Calculated properties

Q: What does PBEsol give for an isolated sheet of Hf$_{3}$Se$_{5}$S (remark: doubtful: the cell and its end members may not have kept one structure)?
A: The energy of mixing from HfS2 and HfSe2 as such sheets is -1.239 meV/atom.